Simulation summary

Ti substituting for Si at the (114)[1-10] symmetric tilt grain boundary in C11b WSi2, substituting on the most compressed Si site, one solute atom per 0.82 nm²
functional: r²SCAN
remark: not checked against measurements
energy of the segregated solute minus that of the solute on a substitutional site in bulk WSi2: -0.72 eV